Formula, Space group, System, Theory, Result, experimental value
Y2SiBr, #166, -, r²SCAN, volume per atom 26.3 Å^3/atom, -
Pr2ScRhO6, #26, -, r²SCAN, E_f -3.04 eV/atom, -
NaPbBiF6, #143, -, "at 0 K, r2SCAN", largest clamped electro-optic coefficient 15.41 pm/V; clamped n³r along the optimal direction 86.2 pm/V; maximum ratio of clamped n³r to the dielectric constant in the field direction 1.80 pm/V, -
CuGaSi2As4, #82, -, r2SCAN+rVV10, E_f -0.20 eV/atom, -
Li2Al5Sn, P4/mmm, -, r²SCAN, calculated density 3.20 g cm⁻³; energy of cohesion 3.14 eV/atom; total DOS at the Fermi energy 0.295 per eV per atom, -
Sr3Hf3O6(BO3)2, #189, -, r²SCAN, net spin moment 0.00 μ_B/atom, -
sodium trioxovanadate(V), #6, -, r²SCAN, calculated density 3.47 g cm⁻³; energy of cohesion 5.29 eV/atom, "NaVO3 (β, metamunirite, Pnma): density 2.877 g/cm³ (synthetic, specific gravity)"
Cs2SnSb2, #72, temperature: 300, "Boltzmann equation in PET-MAD, on a structure that the potential relaxed and DFT didn't", "isotropic average of the lattice thermal conductivity κl at 300 K from MLP-based BTE calculations 0.65 W/mK; largest principal value of the lattice thermal conductivity tensor at 300 K (machine learning interatomic potential, phonon BTE) 1.06 W/mK; smallest eigenvalue of κ_lat (ML potential, phonon BTE, T = 300 K) 0.39 W/mK; ratio of maximum to minimum directional lattice thermal conductivity at 300 K from the Boltzmann transport equation with a machine learning interatomic potential 2.73; directionally averaged lattice thermal conductivity κL of the isotopically pure crystal at 300 K from the phonon BTE with an ML potential 0.66 W/mK; MLIP-BTE average phonon linewidth normalized by frequency at 300 K 2.9 %", -